When delafossite ScCuO2 (R-3m) (+3% biaxial strain in the (10-10) plane) is calculated with PBEsol (remark: doubtful), the electron effective mass m* is 0.71 mₑ.
We ran GLLB-SC on TiSnS4 (I-4) (on the lattice of ZrSnS4) and found that its electron effective mass m* is 0.68 mₑ.